Computed values

The etch step (*O)3SiCl + HCl(g) + H2O(g) → (*O)2SiCl2 + *OH + H2O(g) (HCl breaking the Si-O back bond, with H2O as the proton's relay) on amorphous SiO2 with 4.1 OH per nm² (at the Si that starts bonded to O at 1.60, O at 1.62, O at 1.64 and Cl at 2.04 Å, whose 1.64 Å bond breaks, 1.45 nm² cell) was studied in HSE06-D3(BJ)//r2SCAN+rVV10 with a CCSD(T) cluster correction (remark: not checked against measurements; one patch of a glass that a learned potential made; one site of one small amorphous model; the reference surface relaxed to a lower form; the surface is metastable, as it has a lower form), where its co-adsorption energy of both molecules before reaction (negative if bound) equals -0.88 eV, its reaction energy (from the separated reactants to the separated products) equals -0.79 eV, its reaction energy (from the separated reactants to the adsorbed products, before desorption) equals -1.51 eV and its desorption energy of the gaseous product equals 0.72 eV.